PBE0-D3(BJ)//ωB97X-D3(BJ) run on gas-phase abstraction Ru(cymene)(chd) + OH → Ru(cyclo[CH2CHCHCHCHCH])(cymene) + H2O, chd: 1,3-cyclohexadiene, cymene: p-cymene (remark: the same calculation in ωB97M-V missed its lab check on transition metals' reaction enthalpies) finished: enthalpy of reaction at 298 K = -129.8 kJ mol⁻¹
PW6B95-D3(BJ)//ωB97X-D3(BJ) run on abstraction reaction AlH(CH3)2 + Br → AlH(CH2)(CH3) + HBr in the gas phase finished: enthalpy of reaction at 298 K = 47.2 kJ mol⁻¹
PW6B95-D3(BJ)//ωB97X-D3(BJ) run on ligand redistribution ScBr3(g) + SiCl(CH3)3(g) → ScBr2Cl(g) + SiBr(CH3)3(g) (remark: not checked against measurements) finished: enthalpy of reaction at 298 K = 4.8 kJ mol⁻¹
r2SCAN-D4//ωB97X-D3(BJ) run on the gas-phase protolysis PtClF(CO)2 + HF → PtF2(CO)2 + HCl (remark: the same calculation in ωB97M-V missed its lab check on transition metals' reaction enthalpies) finished: enthalpy of reaction at 298 K = 52.9 kJ mol⁻¹
PW6B95-D3(BJ)//ωB97X-D3(BJ) run on insertion YCl3(g) + SiCl2(g) → Y(SiCl3)Cl2(g) (remark: the same calculation in ωB97M-V missed its lab check on transition metals' reaction enthalpies; a species has a lower isomer; the bond is only partly broken in the product) finished: enthalpy of reaction at 298 K = -86.4 kJ mol⁻¹
CCSD(T)//ωB97X-D3(BJ) run on the gas-phase protolysis Ti(NH2)3Cl + NH3 → Ti(NH2)4 + HCl (remark: the same calculation in ωB97M-V missed its lab check on transition metals' reaction enthalpies) finished: enthalpy of reaction at 298 K = 99.2 kJ mol⁻¹
ωB97M-V//ωB97X-D3(BJ) run on vapor-phase conversion of Pt(CH2CHCH2)2 into PtH(CH2CHCH2)2Cl via HCl oxidative addition (remark: this method missed its lab check on transition metals' reaction enthalpies; a species has a lower, rearranged form) finished: enthalpy of reaction at 298 K = 17.3 kJ mol⁻¹, Gibbs free energy of reaction at 100 °C and 1 bar = 68.9 kJ mol⁻¹, Gibbs free energy of reaction at 200 °C and 1 bar = 82.8 kJ mol⁻¹, Gibbs free energy of reaction at 300 °C and 1 bar = 96.7 kJ mol⁻¹, Gibbs free energy of reaction at 400 °C and 1 bar = 110.6 kJ mol⁻¹
r2SCAN-D4//ωB97X-D3(BJ) run on gas-phase oxidative addition Pt(CH3)2(cod) + H2S → PtH(CH3)2(cod)(SH), cod: 1,5-cyclooctadiene (remark: the same calculation in ωB97M-V missed its lab check on transition metals' reaction enthalpies; the path may end in a higher isomer of the product) finished: enthalpy of reaction at 298 K = 21.2 kJ mol⁻¹
PW6B95-D3(BJ)//ωB97X-D3(BJ) run on protolytic elimination of H2 from RhH(PF3)4 + HCl to form RhCl(PF3)4 in the gas phase (remark: the same calculation in ωB97M-V missed its lab check on transition metals' reaction enthalpies) finished: enthalpy of reaction at 298 K = 4.4 kJ mol⁻¹
CCSD(T)//ωB97X-D3(BJ) run on the gas-phase ligand exchange InF3 + SiCl(CH3)3 → InClF2 + SiF(CH3)3 (remark: not checked against measurements) finished: enthalpy of reaction at 298 K = -103.4 kJ mol⁻¹
ωB97M-V//ωB97X-D3(BJ) run on protolytic elimination of C2H6 from Zn(C2H5)(OH) + H2O to form Zn(OH)2 in the gas phase finished: enthalpy of reaction at 298 K = -50.7 kJ mol⁻¹, Gibbs free energy of reaction at 100 °C and 1 bar = -46.8 kJ mol⁻¹, Gibbs free energy of reaction at 200 °C and 1 bar = -46.0 kJ mol⁻¹, Gibbs free energy of reaction at 300 °C and 1 bar = -45.2 kJ mol⁻¹, Gibbs free energy of reaction at 400 °C and 1 bar = -44.4 kJ mol⁻¹
PBE0-D3(BJ)//ωB97X-D3(BJ) run on the gas-phase protolysis Rh(EtCp)(CO)2 + HCl → RhCl(CO)2 + EtCpH, EtCpH: 1-ethylcyclopentadiene (remark: the same calculation in ωB97M-V missed its lab check on transition metals' reaction enthalpies) finished: enthalpy of reaction at 298 K = 98.3 kJ mol⁻¹